Calculated properties

At the optB88-vdW level, TaMoS4 [P-6m2] (-2.4% biaxial strain in the (0001) plane) shows a DOS near E_F (about ±0.2 eV) of 0.388 states/eV per atom. At the GGA-PBE level, VNiGeSi [Pmn21] shows a DOS near E_F (about ±0.2 eV) of 0.480 states/eV per atom, a spin polarization around the Fermi energy of -13.28 % and a max. atomic spin moment m_s of 0.687 Bohr magnetons. At the GGA-PBEsol level, NaCl-type HfC (+1.5% uniaxial strain along [001], other dimensions held) shows a DOS near E_F (about ±0.2 eV) of 0.145 states/eV per atom, a strain energy E_s of 4.067 meV per atom and a longitudinal stress in uniaxial tension (+) or compression (−) of 7.579 GPa. At the r²SCAN level, BaTaS3 [P63/mmc] (on the lattice of BaVS3) shows a DOS near E_F (about ±0.2 eV) of 0.245 states/eV per atom. According to r²SCAN, a 2D form of NbMoS3Se has a DOS near E_F (about ±0.2 eV) of 0.417 states/eV per atom. At the LDA level, TiTaSi4 [F222] (+2% biaxial strain in the (010) plane) shows a DOS near E_F (about ±0.2 eV) of 0.271 states/eV per atom, a strain energy E_s of 16.69 meV per atom and a mean in-plane stress σ_∥ (positive = tensile) of 9.311 GPa. At the r²SCAN level, Sb2RuCoO6 [P4mm] (at 2 GPa) shows a DOS near E_F (about ±0.2 eV) of 0.496 states/eV per atom, a spin polarization around the Fermi energy of -54.54 % and a max. atomic spin moment m_s of 2.775 Bohr magnetons. According to vdW-DF-cx, Pd2GeSi [Pmn21] (+2% biaxial strain in the (100) plane) has a DOS near E_F (about ±0.2 eV) of 0.258 states/eV per atom. According to LDA, RuPt [P4/mmm] (+0.8% biaxial strain in the (001) plane) has a DOS near E_F (about ±0.2 eV) of 1.312 states/eV per atom, an average Fermi velocity of 4.916 10⁵ m/s, a strain energy E_s of 2.675 meV per atom and a mean in-plane stress σ_∥ (positive = tensile) of 3.670 GPa. According to rSCAN, Ni2PF [R-3m] has a DOS near E_F (about ±0.2 eV) of 0.298 states/eV per atom and an average Fermi velocity of 2.498 10⁵ m/s. According to LDA, NiP [Cmcm] has a DOS near E_F (about ±0.2 eV) of 0.419 states/eV per atom and an average Fermi velocity of 6.537 10⁵ m/s. According to GGA-PBEsol, ZrVC2 [R-3m] has a DOS near E_F (about ±0.2 eV) of 0.458 states/eV per atom and an average Fermi velocity of 3.884 10⁵ m/s. According to LDA, NiAs-type TiAs [P63/mmc] has a DOS near E_F (about ±0.2 eV) of 0.791 states/eV per atom and an average Fermi velocity of 3.024 10⁵ m/s. According to GGA-PBE, L12 Fe3Pd [Pm-3m] has a DOS near E_F (about ±0.2 eV) of 1.143 states/eV per atom, an average Fermi velocity of 2.782 10⁵ m/s, a spin polarization around the Fermi energy of -75.38 %, an isotropic shear modulus μ (Hill approximation) of 19.33 GPa, a Young's modulus E in the Hill approximation of 55.77 GPa and a C11 of 164.4 GPa. At the LDA level, L12 TaIr3 shows a DOS near E_F (about ±0.2 eV) of 0.360 states/eV per atom and an average Fermi velocity of 6.225 10⁵ m/s. According to GGA-PBEsol, CrReS6 [P4/m] (at 20 GPa) has a DOS near E_F (about ±0.2 eV) of 0.390 states/eV per atom. According to rSCAN, half-Heusler TiNiSb has a DOS near E_F (about ±0.2 eV) of 0.935 states/eV per atom and an average Fermi velocity of 2.761 10⁵ m/s. According to GGA-PBE, Sr2TiMnO6 [P4/mmm] (remark: not the ground state; doubtful) has a DOS near E_F (about ±0.2 eV) of 0.090 states/eV per atom and a spin polarization around the Fermi energy of 57.54 %. According to r²SCAN, dyscrasite (Ag3Sb) [Pmm2] (+1.6% uniaxial strain along [100], other dimensions held) has a DOS near E_F (about ±0.2 eV) of 0.285 states/eV per atom, an average Fermi velocity of 8.905 10⁵ m/s, a strain energy E_s of 1.575 meV per atom and a longitudinal stress in uniaxial tension (+) or compression (−) of 1.543 GPa. At the GGA-PBE level, PdNiGe2 [Pmn21] (+1% uniaxial strain along [001]) shows a DOS near E_F (about ±0.2 eV) of 0.318 states/eV per atom. According to r²SCAN, Ge3C [P-6m2] (remark: doubtful) has a DOS near E_F (about ±0.2 eV) of 0.104 states/eV per atom. At the GGA-PBE level, VNbO4 [I-4m2] (+1% biaxial strain in the (100) plane) shows a DOS near E_F (about ±0.2 eV) of 0.527 states/eV per atom, a spin polarization around the Fermi energy of 89.07 % and a max. atomic spin moment m_s of 1.382 Bohr magnetons. At the GGA-PBE level, NiFe [C2/m] (+1.6% uniaxial strain along [001]) shows a DOS near E_F (about ±0.2 eV) of 0.878 states/eV per atom, an average Fermi velocity of 3.017 10⁵ m/s, a spin polarization around the Fermi energy of -63.27 %, a max. atomic spin moment m_s of 2.635 Bohr magnetons, a strain energy E_s of 2.034 meV per atom and a longitudinal stress in uniaxial tension (+) or compression (−) of 3.701 GPa. In the lab, unstrained Fe0.5Ni0.5 (alloy, Fm-3m) shows an ordered moment of 2.54 μB (single crystal, for Fe, 300 K, disordered, neutron scattering). At the GGA-PBEsol level, Al2CoCu [P4/mmm] shows a DOS near E_F (about ±0.2 eV) of 0.444 states/eV per atom, an average Fermi velocity of 4.807 10⁵ m/s, a spin polarization around the Fermi energy of 2.42 % and a max. atomic spin moment m_s of 0.349 Bohr magnetons. At the GGA-PBE level, cubic perovskite SrCoO3 (-0.8% biaxial strain in the (001) plane) shows a DOS near E_F (about ±0.2 eV) of 0.680 states/eV per atom, a spin polarization around the Fermi energy of -74.43 %, a max. atomic spin moment m_s of 1.847 Bohr magnetons, a strain energy E_s of 0.620 meV per atom and a mean in-plane stress σ_∥ (positive = tensile) of -1.307 GPa. Measurements on unstrained SrCoO3 (cubic perovskite, Pm-3m) find an ordered moment of 2.1 μB (polycrystal, for Co, electrochemical synthesis). According to PBE+D3(BJ), 1T-NiTe2 (-2% uniaxial strain along [0001]) has a DOS near E_F (about ±0.2 eV) of 0.516 states/eV per atom, an average Fermi velocity of 6.080 10⁵ m/s, a strain energy E_s of 2.190 meV per atom and a longitudinal stress in uniaxial tension (+) or compression (−) of -1.407 GPa. According to GGA-PBE, Y3ScRh4 [Im-3m] has a DOS near E_F (about ±0.2 eV) of 0.470 states/eV per atom, an isotropic shear modulus μ (Hill approximation) of 34.16 GPa, a Young's modulus E in the Hill approximation of 93.25 GPa, a C11 of 150.9 GPa, a C12 of 97.18 GPa and a C44 of 40.12 GPa. According to revPBE, Pd6Ge2Si [P-6] (+1.5% biaxial strain in the (0001) plane, other dimensions held) has a DOS near E_F (about ±0.2 eV) of 0.226 states/eV per atom. According to r²SCAN, PtCuTe2 [P4/mmm] has a DOS near E_F (about ±0.2 eV) of 0.526 states/eV per atom and an average Fermi velocity of 9.044 10⁵ m/s. At the LDA level, InBSF4 [F-43m] (remark: doubtful) shows a DOS near E_F (about ±0.2 eV) of 0.082 states/eV per atom. According to r²SCAN, InBP2 [P-3m1] has a DOS near E_F (about ±0.2 eV) of 0.340 states/eV per atom. At the r²SCAN level, LaAgSb2 [P4/nmm] (+2.4% biaxial strain in the (100) plane, other dimensions held) (remark: doubtful) shows a DOS near E_F (about ±0.2 eV) of 0.208 states/eV per atom.